hydroxylated α-cristobalite SiO₂(101) (single silanols, 4.9 OH/nm²), band of the O-H stretch of OH bonded to Hf (2 modes per cell) at the reacting site before the step O-Hf(NEtMe)(OH)2* + H2O → O-Hf(OH)3* + HNEtMe (earlier: Hf(NEtMe)4 binds at O-H and loses NEtMe as HNEtMe, then H2O replaces the grafted group's NEtMe with OH, releasing HNEtMe (twice)), 1.6 nm² per periodic cell; rev-vdW-DF2 (remark: not checked against measurements); IR intensity per cell from the dynamic dipole normal to the surface: 14 km/mol